DFT results

r2SCAN+rVV10 predicts that a single H atom adsorbed on monolayer 1T-PtSe2 has a distance to the closest Se atom at the transition state for the easiest surface hop of 1.49 angstrom, a zTS − z_top(clean) for the lowest-barrier hop of 0.91 angstrom, a net atomic charge from Bader analysis at the saddle of the easiest hop of -0.05 e and an absolute Hirshfeld spin moment of the adatom at the saddle point of the easiest hop of 0.03 μ_B.
r2SCAN+rVV10 gives Ru adatom on monolayer WSe2, biaxial tensile strain ε = 3%, single-adatom limit a nearest-neighbour distance to Se at the preferred adsorption site of 2.39 angstrom, a vertical distance above the outermost atom of the clean surface, at the minimum-energy site of 1.17 angstrom, a net atomic charge from Bader analysis at the most stable site of 0.21 e and a magnitude of the adatom's Hirshfeld magnetic moment (spin only) at the lowest-energy site of 1.50 μ_B.
r2SCAN+rVV10 gives the Sb monomer on monolayer MoSe2 a distance to the closest Se atom at the transition state for the easiest surface hop of 3.59 angstrom, a zTS − z_top(clean) for the lowest-barrier hop of 3.12 angstrom, a net atomic charge from Bader analysis at the saddle of the easiest hop of 0.06 e and an absolute Hirshfeld spin moment of the adatom at the saddle point of the easiest hop of 2.66 μ_B.